DFT results

At the DFT-PBEsol level, ScGa2AlO6 [#15] shows a cell volume per atom of 10.7 Å³ per atom.
According to DFT-HSE06, a (110) slab of Sr2MgBi2 [#36] (t_film = 14.1 Å) has a calculated E_g (direct) of 0.837 eV.
According to DFT-PBEsol, Ga_{Al} (15-fold site) in Fe3Al2Si3 [#2] (site fraction 1/8) has a substitutional energy of 0.41 eV.
At the r2SCAN+rVV10 level, a nanosheet of LaPtI [#164] (1 monolayer) shows a calculated E_g (direct) of 1.450 eV.
According to SOGGA, V_{P}⁰ (site 1 of 3) in In6P5As [#25] (24-atom simulation cell, with respect to the elemental phases) (remark: doubtful: it includes the strain energy of another functional's geometry) has a formation enthalpy of 2.57 eV.
At the MS-B86bl level, Pd2Sn2Te5Se3 [#1] shows a N(E) within ~0.4 eV of E_F of 0.495 states/eV per atom.
According to DFT-r2SCAN, B substituting for Al in ScIn2Al2N5 [Imm2] (1 in 10) has a substitutional energy of 2.92 eV.
According to MS0, C_{N} (site 2 of 3) in Cr3N2 [#12] (site fraction 1/18) (remark: doubtful: it includes the strain energy of another functional's geometry) has a substitutional energy of 0.92 eV.
At the DFT-HSE06 level, the (010) surface of ScBi2S4Cl [C2/m] (7.8 Å film) shows a calculated E_g (direct) of 2.650 eV.
At the DFT-r2SCAN level, GeSb2Te4 [#166] ((0001) biaxial strain ε_∥ = +1.5%, ordered-cell indexing) shows a N(E) within ~0.4 eV of E_F of 0.419 states/eV per atom.
At the DFT-HSE06 level, a (10-10) slab of Mg2In7 [#162] (t_film = 10.3 Å) shows a N(E) within ~0.2 eV of E_F of 0.392 states/eV per atom.
At the rev-vdW-DF2 level, Pd_{Te}⁰ (next to 3 Pd) in ZrPdTe4 [#164] (24-atom simulation cell, with respect to the elemental phases) shows a formation enthalpy of 1.28 eV.
According to DFT-r2SCAN, La2Te3 [#70] has a cell volume per atom of 41.9 Å³ per atom.
At the TM level, Sr3Ta2TiO9 [#164] shows a N(E) within ~0.4 eV of E_F of 0.232 states/eV per atom.
According to DFT-r2SCAN, LaBrI2 [#11] (remark: doubtful) has an electron band mass of 4.26 m0.
At the MACE-MPA-0 (machine-learned potential) level, Sr6Te5Se [#12] shows a Debye temperature from elastic constants of 214.6 K.
At the DFT (LDA) level, a (101) slab of Mg4SnSb [#123] (t_film = 3.9 Å) shows a N(E) within ~0.2 eV of E_F of 0.432 states/eV per atom.
At the B1WC level, In_{Pb} (5-fold site) in Pb3CdS4 [#44] (site fraction 1/9) (remark: doubtful) shows a M_tot per cell of 0.250 μB and a maximum site-projected spin moment of 0.059 μB.
According to mBEEF, a nanosheet of TiNiSnS3 has a work function Φ of 4.18 eV.
At the GFN1-xTB (tight binding) level, C_{N} (site 3 of 4) in B7N4P3 [#44] (doped with 12.5% carbon) shows a calculated largest gap near E_F of 1.328 eV and a calculated HOMO-LUMO energy gap ΔE_HL of 0.000 eV.
At the DFT-r2SCAN level, Ba2Sr2PbGeS8 [#6] shows a cell volume per atom of 28.2 Å³ per atom.
According to r2SCAN+rVV10, W_{Mo} in V5MoFe2 [#139] (site fraction 1/4) has a substitutional energy of 0.23 eV.
According to BEEF-vdW, V_{B}⁰ in Ba2CaPt7B2 [#12] (36-atom simulation cell, with respect to the elemental phases) (remark: doubtful: it includes the strain energy of another functional's geometry) has a formation enthalpy of 0.82 eV.
According to r2SCAN+rVV10, V_{Ir}⁰ (next to 12 Ir) in RuIr3 [#123] (supercell size: 32 atoms, chemical potential limit: Ir-rich) has a formation enthalpy of 1.84 eV.